Computed values

According to HSE, a substitutional Ir impurity at the Ga site in wurtzite gallium(III) nitride (charge -1, spin 3/2, about C3v symmetry, nucleus: Ga with 4 N at 1.90 to 1.97 Å, 3.15 Å from the atom with the most spin, mean of 3 alike) has a CQ(⁶⁹Ga) of -12.7 MHz, a quadrupolar asymmetry parameter ηQ of 0.33, a Voronoi spin population of the atom of 0.010 electrons, a PAW-sphere s spin population of the atom of 0.002 electrons, an atomic p spin population ρp (PAW sphere) of 0.003 electrons and an atomic d spin population ρd (PAW sphere) of 0.003 electrons.